First-principles data

We ran rev-vdW-DF2 on a free-standing 2D crystal of PbAt2 (2L, θ = 0°, At aligned over a deeper At atom) and found that its bilayer binding energy is 0.201 J m-2.

When a free-standing 2D crystal of Te2Se (bilayer, 180° twist, Te on top of Se) is calculated with LDA, the bilayer binding energy is 0.140 J m-2.